{"compound": "beta-quartz germanium dioxide", "system": "under an applied pressure of 4 GPa", "method": "r²SCAN", "lattice constant a [Å]": 5.271, "lattice constant c [Å]": 5.901, "density [g/cm³]": 3.671, "mean distance to the nearest neighbour [Å]": 1.720, "mean distance from the Ge site to its 4 nearest neighbours [Å]": 1.720, "experiment": "GeO2 (phase not stated) at ambient pressure: density = 4.28 g/cm³"}
{"compound": "Dy1 Ni9 P2", "space_group": "I4_1/amd, No. 141", "method": "GGA-PBE", "lattice constant a [Å]": 9.729, "lattice constant c [Å]": 6.068}
{"compound": "LiTaO3 (lithium tantalate)", "space_group": "C2/c, No. 15", "system": "ε_biax = -3% in the (100) plane", "method": "GGA-PBE", "lattice constant a [Å]": 5.727, "lattice constant b [Å]": 8.606, "lattice constant c [Å]": 9.683, "density [g/cm³]": 6.578, "mean distance to the nearest neighbour [Å]": 1.954, "shortest distance from Li to its first shell of neighbours [Å]": 1.947, "experiment": "unstrained LiTaO3 (3m, R3c): density = 7.45 g/cm³ (single crystal)"}
{"compound": "Hf3 N8 Sn3", "space_group": "R-3m, No. 166", "system": "ε_biax = +2% in the (11-20) plane", "method": "GGA-PBEsol", "lattice constant a [Å]": 6.471, "lattice constant c [Å]": 15.88, "density [g/cm³]": 8.824, "mean distance to the nearest neighbour [Å]": 2.135, "shortest distance from Hf to its first shell of neighbours [Å]": 2.183, "longest distance from Hf to its first shell of neighbours [Å]": 2.203}
{"compound": "α-silicon nitride", "system": "ε_biax = -1.5% in the (0001) plane", "method": "GGA-PBEsol", "lattice constant a [Å]": 7.657, "lattice constant c [Å]": 5.686, "density [g/cm³]": 3.227, "mean distance to the nearest neighbour [Å]": 1.722, "shortest distance from N to its first shell of neighbours [Å]": 1.716, "longest distance from N to its first shell of neighbours [Å]": 1.746, "experiment": "unstrained Si3N4 (α, P31c): a = 7.748 Å (X-ray diffraction), density = 3.18 g/cm³ (x-ray diffraction)"}
{"compound": "Mo2 S3 Se1", "space_group": "P2_1/m, No. 11", "system": "uniaxial strain ∥ [010]: +1%", "method": "PBE+D3(BJ)", "lattice constant a [Å]": 5.490, "lattice constant b [Å]": 3.211, "lattice constant c [Å]": 12.27, "density [g/cm³]": 5.638, "mean distance to the nearest neighbour [Å]": 2.417, "shortest distance from Se to its first shell of neighbours [Å]": 2.518}
{"compound": "Ni3SO6", "space_group": "R3", "system": "spins ferromagnetic", "method": "GGA-PBE", "lattice constant a [Å]": 4.951, "lattice constant c [Å]": 13.45, "density [g/cm³]": 5.307, "mean distance to the nearest neighbour [Å]": 1.806}
{"compound": "Ag1 Cr1 O4 V1", "space_group": "Cmcm, No. 63", "method": "PBE+U", "lattice constant a [Å]": 5.835, "lattice constant b [Å]": 9.019, "lattice constant c [Å]": 6.944}